Computed values

Formula & Space group & Method & Result \\
\hline
CH$_{10}$AlFN$_2$O$_6$P$_2$ & Cmcm, No. 63 & r²SCAN+rVV10 & mean phonon frequency ⟨ω⟩ for F atoms 331 cm^-1 \\
delta-Gd$_2$Si$_2$O$_7$ & Pnma, No. 62 & r²SCAN & mean phonon frequency ⟨ω⟩ for Gd atoms 131 cm^-1; mean phonon frequency ⟨ω⟩ for Si atoms 592 cm^-1; mean phonon frequency ⟨ω⟩ for O atoms 480 cm^-1 \\